First-principles data

HSE06 ΔSCF on r2SCAN+rVV10 geometries run on AlN(0001) with 75% NH2 and 25% NH3 on the top-layer Al sites, Xe atom (no bond to the surface) of reacted XeF2 (split into Xe (with no bond to the surface), F (with no bond to the surface) and F (on Al)), coverage = 1.00/nm2 (remark: its lab check passed, but had no case like this; the slab has an unscreened polarization field; the slab's own field lowers the top's lines by roughly 0.55 eV against the substrate's; other products may be lower) finished: EB(Xe 3d5/2) (adsorbate-free surface E_vac = 0, calibrated to one experimental line) = 674.61 eV
PBE0-D3(BJ)//ωB97X-D3(BJ) run on gas-phase ion-pair formation e⁻ + Ti(OMe)3 → Ti(OMe)2⁺ + OCH3⁻ + e⁻ (remark: not checked against measurements) finished: thermodynamic energy threshold E_thr at 0 K = 9.45 eV
r2SCAN+rVV10 run on P42/nmc-phase HfO2 whose cation sites are 3.12% Sr and whose O sites are 1.56% vacant, the vacancies compensating the dopant, in-plane cell vectors of the polar phase's (001) plane scaled by -2% biaxial strain, own orientation of lowest energy, one special quasi-random Hf31SrO63 cell (remark: the tetragonal cell is distorted, and is tetragonal only on average) finished: ECN(Sr) = 7.9, mean Sr bond length = 2.509 angstrom, ECN(Hf) = 6.7, mean Hf bond length = 2.117 angstrom, ECN(O) = 3.4, mean O bond length = 2.121 angstrom
r2SCAN+rVV10 run on wurtzite AlN with Y on 16.7% of the cation sites, stress-free, one quasi-random Al40Y8N48 cell finished: piezoelectrically stiffened longitudinal sound velocity along the c axis = 9.30 km s⁻¹
PBE0-D3(BJ)//ωB97X-D3(BJ) run on gas-phase dissociation CrCp2 → CrCp + Cp (remark: not checked against measurements) finished: bond dissociation energy at 0 K = 3.71 eV
LDA on r2SCAN+rVV10 geometries run on substrate-free HfO2 film with a thickness of 6 cation layers, cut parallel to the (100) plane of the polar Pca21 crystal, polar c axis, coverage of 1 NH3 per 25 Å² on each face (remark: not checked against measurements) finished: E_surf (mean of both faces, relative to the crystal and free NH3 at 0 K) = 0.81 J m-2, energy with respect to the bulk monoclinic (P21/c) phase and isolated NH3 at 0 K = 260.3 meV per cation, relative energy of the parent bulk polymorph, referenced to bulk monoclinic P21/c = 48.6 meV per cation, mean NH3 uptake energy per molecule, relative to the adsorbate-free film (negative if downhill) = -1.745 eV
ωB97M-V//ωB97X-D3(BJ) run on gas-phase dissociation GeCl4(NMe3)⁺ (in loosely held pieces) → GeCl4 + NMe3⁺ (remark: not checked against measurements) finished: dissociation energy at 0 K = 0.32 eV
r2SCAN+rVV10 run on bare Pt(111) slab, reaction Hf(NMe2)4 → C8H23HfN4* + H* (by C-H scission; Hf(NMe2)4 = tetrakis(dimethylamido)hafnium) at a full inhibitor layer of aniline (bound by aniline → aniline*; 1.8 per nm²), 1.67 nm² supercell (remark: not checked against measurements) finished: ETS relative to the separated reactants = -0.27 eV, surface reaction barrier starting from the adsorbed state = 0.99 eV, ΔETS, inhibited minus uninhibited surface, each at its best site = 3.25 eV, reaction energy from the separated reactants to the adsorbed products = -1.02 eV
HSE06 ΔSCF on r2SCAN geometries run on wurtzite GaN (P63mc), Sb on Ga's site, charge 0, atom: Sb with 4 N at 2.09 to 2.67 Å, part of the defect (remark: such values missed their lab check, which had only other elements) finished: Sb 3d core-level shift with respect to Sb_Ga in the +2 charge state = -2.21 eV
r2SCAN+rVV10 run on α-cristobalite SiO2(101) surface with 4.9 single silanol groups per nm², Cl atom (in Cl2Si; bonded to Si; one of 2 alike) of the adsorbed product of the step O-Si(nPr)Cl2* + H → O-SiCl2* + C3H8 (earlier: Si(nPr)Cl3 binds at O-H and loses Cl as HCl), coverage = 0.61/nm2 (remark: the product may have lower forms) finished: bond length d(Cl-Si) = 2.05 angstrom, perpendicular height above the outermost heavy atom of the adsorbate-free substrate = 1.6 angstrom
r2SCAN+rVV10 run on interstitial N at the coincidence interface of tetragonal MoSi2(110) with two sheets of graphene, one solute atom per 0.71 nm², matched at 4:13 surface cells, rotated by 13.9°, graphene strained by 2.1% and 1.8% (remark: the same calculation in r2SCAN missed its lab check; an idealized interface, with no sites tried inside the graphene) finished: change in ideal work of separation per segregant atom, Rice-Wang thermodynamic model, segregant on the MoSi2 fracture surface (negative if embrittling) = -0.18 eV, shift in the work of separation per unit interface area due to segregation, for cleavage leaving the solute on MoSi2 = -0.04 J m-2
LAK on r2SCAN geometries run on amorphous oxide with a metal composition of In:Ga:Zn = 1:1:2, O atom (bonded to 2 Ga and 1 Zn; 2.60 Å from the defect) at interstitial H (charge -1; as H on metal; nearest metals Zn at 1.8 Å, In at 1.9 Å, Zn at 2.9 Å, Ga at 3.0 Å and Zn at 3.2 Å) (remark: such values missed their lab check; a learned potential made the glass; usually not the lowest form at this charge) finished: oxygen-17 quadrupolar coupling C_Q = 5.12 MHz